When a (11-20) film of CdSiP2 (about 8 Å thick (on the ordered crystal's own axes), with Sb for the outermost P) is calculated with DFT-PBE, the valence band maximum below the vacuum level is 4.78 eV.